Task: estimate the r2SCAN+rVV10 result for monolayer SnSe in the SnS structure (εxx = εyy = +1%, geometry optimized from a polar structure) (remark: not checked against measurements).
Answer: armchair-direction 2D stress (positive in tension) 0.35 N/m and 2D normal stress along the zigzag axis (tension positive, compression negative) 0.57 N/m

Q: What does r²SCAN give for an SnS-type monolayer of SnS (at +4% biaxial strain, relaxed from a polar start) (remark: not checked against measurements)?
A: The armchair-direction 2D stress (positive in tension) is 0.93 N/m and the 2D normal stress along the zigzag axis (tension positive, compression negative) is 1.84 N/m.

Task: estimate the GGA-PBEsol result for monolayer GeS in the SnS structure (εxx = εyy = +2%, geometry optimized from a polar structure) (remark: not checked against measurements).
Answer: armchair-direction 2D stress (positive in tension) 0.90 N/m and 2D normal stress along the zigzag axis (tension positive, compression negative) 1.46 N/m